Calculated properties

Task: estimate the r2SCAN+rVV10 shifted to the HSE06 gap result for Bi2MoO10Te2 [No. 15].
Answer: photon energy hν at the 1 per micron onset of direct absorption 3.50 eV, calculated absorption edge offset above Eg 0.09 eV, photon energy hν at the 10 per micron onset of direct absorption 3.97 eV, direct contribution to the absorption coefficient at 589 nm 0.00 per μm and photovoltaic efficiency limit of a 0.5 μm film from direct optical transitions 1.2 %

Q: What does r2SCAN shifted to the HSE06 gap + SOC give for K3TlI4 [I4/mmm]?
A: The photon energy hν at the 1 per micron onset of direct absorption is 3.01 eV, the calculated absorption edge offset above Eg is 0.00 eV, the photon energy hν at the 10 per micron onset of direct absorption is 3.72 eV, the direct contribution to the absorption coefficient at 589 nm is 0.00 per μm and the photovoltaic efficiency limit of a 0.5 μm film from direct optical transitions is 4.5 %.

Task: estimate the r2SCAN+U shifted to the HSE06 gap result for Co2O3 [No. 167].
Answer: photon energy hν at the 1 per micron onset of direct absorption 3.73 eV, calculated absorption edge offset above Eg 0.09 eV, photon energy hν at the 10 per micron onset of direct absorption 3.76 eV, direct contribution to the absorption coefficient at 589 nm 0.00 per μm and photovoltaic efficiency limit of a 0.5 μm film from direct optical transitions 0.4 %

Task: estimate the r2SCAN shifted to the HSE06 gap result for SrCaLaSbO6 [Pc].
Answer: photon energy hν at the 1 per micron onset of direct absorption 6.06 eV, calculated absorption edge offset above Eg 0.34 eV, photon energy hν at the 10 per micron onset of direct absorption 6.31 eV, direct contribution to the absorption coefficient at 589 nm 0.00 per μm and photovoltaic efficiency limit of a 0.5 μm film from direct optical transitions 0.0 %

Q: What does r2SCAN shifted to the HSE06 gap give for HgTeF6 [No. 163]?
A: The photon energy hν at the 1 per micron onset of direct absorption is 3.15 eV, the calculated absorption edge offset above Eg is 0.26 eV, the photon energy hν at the 10 per micron onset of direct absorption is 3.40 eV, the direct contribution to the absorption coefficient at 589 nm is 0.00 per μm and the photovoltaic efficiency limit of a 0.5 μm film from direct optical transitions is 2.8 %.

Task: estimate the r2SCAN+rVV10 shifted to the HSE06 gap result for C14H12Br4 [No. 2].
Answer: photon energy hν at the 1 per micron onset of direct absorption 3.45 eV, calculated absorption edge offset above Eg 0.31 eV, photon energy hν at the 10 per micron onset of direct absorption 3.51 eV, direct contribution to the absorption coefficient at 589 nm 0.00 per μm and photovoltaic efficiency limit of a 0.5 μm film from direct optical transitions 1.3 %

Task: estimate the r2SCAN+rVV10 shifted to the HSE06 gap result for C20H18N4O12S2 [P-1].
Answer: photon energy hν at the 1 per micron onset of direct absorption 3.94 eV, calculated absorption edge offset above Eg 0.47 eV, photon energy hν at the 10 per micron onset of direct absorption 3.98 eV, direct contribution to the absorption coefficient at 589 nm 0.00 per μm and photovoltaic efficiency limit of a 0.5 μm film from direct optical transitions 0.2 %

Q: What does r2SCAN shifted to the HSE06 gap give for ScH6P3O12 [No. 161]?
A: The photon energy hν at the 1 per micron onset of direct absorption is 7.46 eV, the calculated absorption edge offset above Eg is 0.11 eV, the photon energy hν at the 10 per micron onset of direct absorption is 7.54 eV, the direct contribution to the absorption coefficient at 589 nm is 0.00 per μm and the photovoltaic efficiency limit of a 0.5 μm film from direct optical transitions is 0.0 %.

Task: estimate the r2SCAN shifted to the HSE06 gap result for InAuRa2O4 [No. 123].
Answer: photon energy hν at the 1 per micron onset of direct absorption 3.61 eV, calculated absorption edge offset above Eg 0.97 eV, photon energy hν at the 10 per micron onset of direct absorption 4.39 eV, direct contribution to the absorption coefficient at 589 nm 0.00 per μm and photovoltaic efficiency limit of a 0.5 μm film from direct optical transitions 1.2 %

Task: estimate the r2SCAN shifted to the HSE06 gap + SOC result for Tl2Mg(SO4)2·6H2O [No. 14].
Answer: photon energy hν at the 1 per micron onset of direct absorption 5.90 eV, calculated absorption edge offset above Eg 0.12 eV, photon energy hν at the 10 per micron onset of direct absorption 6.08 eV, direct contribution to the absorption coefficient at 589 nm 0.00 per μm and photovoltaic efficiency limit of a 0.5 μm film from direct optical transitions 0.0 %

Task: estimate the r2SCAN shifted to the HSE06 gap result for NpLaNa2O6 [No. 14].
Answer: photon energy hν at the 1 per micron onset of direct absorption 4.08 eV, calculated absorption edge offset above Eg 0.94 eV, photon energy hν at the 10 per micron onset of direct absorption 4.21 eV, direct contribution to the absorption coefficient at 589 nm 0.00 per μm and photovoltaic efficiency limit of a 0.5 μm film from direct optical transitions 1.5 %

Task: estimate the r2SCAN shifted to the HSE06 gap result for CuCsF6 [No. 166].
Answer: photon energy hν at the 1 per micron onset of direct absorption 2.91 eV, calculated absorption edge offset above Eg 0.24 eV, photon energy hν at the 10 per micron onset of direct absorption 3.07 eV, direct contribution to the absorption coefficient at 589 nm 0.00 per μm and photovoltaic efficiency limit of a 0.5 μm film from direct optical transitions 5.0 %

Q: What does r2SCAN shifted to the HSE06 gap give for Cs2NaN3H6 [No. 84]?
A: The photon energy hν at the 1 per micron onset of direct absorption is 3.27 eV, the calculated absorption edge offset above Eg is 0.22 eV, the photon energy hν at the 10 per micron onset of direct absorption is 5.29 eV, the direct contribution to the absorption coefficient at 589 nm is 0.00 per μm and the photovoltaic efficiency limit of a 0.5 μm film from direct optical transitions is 2.3 %.

Task: estimate the r2SCAN+rVV10 shifted to the HSE06 gap result for NaC3H2O3N3·H2O [No. 2].
Answer: photon energy hν at the 1 per micron onset of direct absorption 6.17 eV, calculated absorption edge offset above Eg 0.00 eV, photon energy hν at the 10 per micron onset of direct absorption 6.19 eV, direct contribution to the absorption coefficient at 589 nm 0.00 per μm and photovoltaic efficiency limit of a 0.5 μm film from direct optical transitions 0.0 %

Task: estimate the r2SCAN+rVV10 shifted to the HSE06 gap result for In3SeBr7 [No. 156].
Answer: photon energy hν at the 1 per micron onset of direct absorption 3.17 eV, calculated absorption edge offset above Eg 0.08 eV, photon energy hν at the 10 per micron onset of direct absorption 3.70 eV, direct contribution to the absorption coefficient at 589 nm 0.00 per μm and photovoltaic efficiency limit of a 0.5 μm film from direct optical transitions 2.9 %

Q: What does r2SCAN+rVV10 shifted to the HSE06 gap give for C10H16N2S2 [No. 15]?
A: The photon energy hν at the 1 per micron onset of direct absorption is 4.06 eV, the calculated absorption edge offset above Eg is 0.02 eV, the photon energy hν at the 10 per micron onset of direct absorption is 4.39 eV, the direct contribution to the absorption coefficient at 589 nm is 0.00 per μm and the photovoltaic efficiency limit of a 0.5 μm film from direct optical transitions is 0.0 %.